Simulation summary

* V2MoTiN4 (P-6m2): MACE-MPA-0 (machine-learned potential) bulk modulus 359 GPa
* TaCr2Mo8 (C2/m): SevenNet-l3i5 (machine-learned potential) bulk modulus 248 GPa
* Al4NP2As (Pm): DFT (PBEsol) bulk modulus 95 GPa
* Sn2Ge3Si3 (Amm2): SevenNet-l3i5 (machine-learned potential) bulk modulus 58 GPa